DFT results

baddeleyite-type HfO2, Tc on the Hf site, spin magnetic moments of 1 and 0 μB in charge states -2 and -3, respectively
functional: DD-r²SCAN
remark: one charge is never the lowest (negative U); a lower electronic state was found; the carrier changes its orbital on the way; one vibration describes it poorly; such barriers missed their lab check, and real ones can be far lower
classical electron trapping barrier from configuration-coordinate potential energy curves, defect charge -2 before capture: 0.23 eV
Marcus barrier height for electron trapping at the defect with charge -2: 0.14 eV